Calculated properties

1. KLuMg₂Zn₂S₆ (R3̄m, no. 166), temperature: 300: Boltzmann equation in PET-MAD, on a structure that the potential relaxed and DFT didn't coherence (tunnelling) conductivity normalised to total κL at room temperature (BTE, MLIP force constants) 1.71 %, 4ph share of the total scattering rate of heat-carrying phonons at room temperature (phonon BTE with an ML potential) 7.7 %, cutoff MFP giving half of the total lattice thermal conductivity at room temperature by the BTE with a machine-learned force field 44.9 nm, lattice thermal conductivity κa at room temperature (Boltzmann transport, ML potential) 9.35 W m-1 K-1, lattice thermal conductivity along the b axis at room temperature from the Boltzmann transport equation with a machine-learning potential 9.35 W m-1 K-1, c-axis lattice thermal conductivity at room temperature from the Boltzmann transport equation with a machine-learned potential 2.51 W m-1 K-1
2. ordered Mg₀.₅Zn₀.₅As (Pca2₁, no. 29): r2SCAN+rVV10 calculated density 4.87 g/cc, cohesive energy (E_coh) 2.78 eV per atom
3. MgGeWO₆ (P4₂nm, no. 102): r2SCAN+U calculated density 6.72 g/cc, energy above the lowest-energy combination of other phases 71 meV per atom
4. TiAl5 (Cmmm): r2SCAN calculated density 3.21 g/cc, energy above the lowest-energy combination of other phases 79 meV per atom, cohesive energy (E_coh) 3.99 eV per atom, Fermi-level density of states 0.66 per eV per atom
5. KLiO (Cmce): HSE06 computed bandgap 4.1 eV
6. GePS (P222₁, no. 17): r2SCAN net spin moment 0.0 μB per atom
7. CuNi4O5 (P-1): a learned potential, Reuss's bound at 300 K, on a structure that the potential relaxed and DFT didn't KR (300 K, MLIP) 197.1 GPa
8. Sb2Te5 (R-3m): optB86b-vdW heat of formation 0.0 eV per atom